DFT results

Q: What does PBEsol, of the electrons alone, at long wavelengths give for ordered Hf0.75Zr0.25O2 [P-42m]?
A: The refractive index n is 2.297 and the birefringence magnitude is 0.115.

Q: What does Boltzmann equation in r2SCAN give for GaZnON [Pmc2_1]?
A: The fraction of the phonon thermal conductivity carried by interband tunneling at 300 K (r2SCAN BTE) is 0.34 %, the κ_ph anisotropy (most conductive over least conductive direction) at T = 300 K in r2SCAN is 1.3, the lattice thermal conductivity along the least conductive direction at 300 K (r2SCAN) is 32.28 W/mK, the mode-averaged phonon linewidth normalized by frequency at 300 K with the r2SCAN meta-GGA is 0.9 % and the mean κ_lat at T = 300 K obtained by solving the phonon Boltzmann equation with r2SCAN force constants is 38.24 W/mK.

Task: estimate the r²SCAN result for Ga2OF4 [P21/c].
Answer: shear modulus G 55 GPa and Young modulus 140 GPa

Q: What does r2SCAN+rVV10 give for SnSr3I2 [C2/c]?
A: The ΔE_f is -1.35 eV/atom.

Task: estimate the r2SCAN+D4 result for Bi4Sb2Te3 [P-3m1].
Answer: shear modulus G 24 GPa and Young modulus 58 GPa

Q: What does HSE give for Ta3CsO8 [R-3m]?
A: The calculated minimum vertical gap between the valence and conduction bands is 4.54 eV, the calculated energy gap including spin-orbit interaction is 4.46 eV, the crystallographic density D_x is 7.17 g cm⁻³ and the decomposition energy (negative if stable) is 51 meV atom⁻¹.

Task: estimate the r2SCAN+rVV10 result for the (0 0 1) face of AgPt5P [P4/mmm].
Answer: γ_surf 1.57 J m-2

Task: estimate the r2SCAN, from the Fermi surface result for GeAs [Fm-3m].
Answer: mean intraband plasma frequency 10.26 eV

Q: What does r²SCAN give for NbSiAs [P4/nmm]?
A: The ΔE_f is -0.64 eV/atom.

Q: What does Meep, on r2SCAN+rVV10 give for La4O [Pm-3m]?
A: The WGP ER (λ = 365 nm) is 17.5 dB and the wire-grid transmittance T at λ = 365 nm is 65 %.

Task: estimate the r2SCAN+rVV10 result for InCu2SbS4 [Cm].
Answer: crystallographic density D_x 4.86 g cm⁻³, decomposition energy (negative if stable) 28 meV atom⁻¹ and atomization energy per atom 3.71 eV/atom

Task: estimate the linear response in r2SCAN result for LiAl3B8 [P6/mmm] (spin-orbit: if heavy).
Answer: dimensionless e-ph coupling constant 0.40

Q: What does r²SCAN give for Ga6MoO12 [R-3]?
A: The calculated band gap E_g is 2.68 eV.

Task: estimate the r²SCAN result for TiTaCNBr2 [Pmm2].
Answer: bulk modulus B_0 38 GPa

Task: estimate the r²SCAN result for RuLiO3 [R3c].
Answer: bulk modulus B_0 160 GPa

Task: estimate the r²SCAN result for Tc2TiSe [P4/nmm].
Answer: shear modulus G 37 GPa and Young modulus 95 GPa